Ca2Pd2Zn3 in C2/m was studied in DFT (r2SCAN), where its elastic tensor component C11 equals 67.9 GPa, its elastic tensor component C12 equals 44.2 GPa, its elastic tensor component C13 equals 35.6 GPa, its elastic tensor component C22 equals 117 GPa, its elastic tensor component C23 equals 78.3 GPa and its elastic tensor component C33 equals 93.2 GPa.
rhombohedral Sc2Pd3Sn2 in R3m, No. 160 was studied in DFT (r2SCAN), where its elastic tensor component C11 equals 177 GPa, its elastic tensor component C12 equals 103 GPa, its elastic tensor component C13 equals 79.1 GPa, its elastic tensor component C33 equals 182 GPa, its elastic tensor component C44 equals 36.5 GPa and its elastic tensor component C14 equals -16.3 GPa.
C30H30Dy2N2O16 in P-1 was studied in r2SCAN+rVV10 (remark: 4f levels left out), where its energy above the convex hull equals 147 meV atom⁻¹ and its D_calc equals 2.13 g/cm3.
Within r2SCAN+rVV10, monoclinic K2NdP2S7 in P2_1/c, No. 14 (remark: 4f levels left out) is found to have a theoretical band gap of 2.6 eV.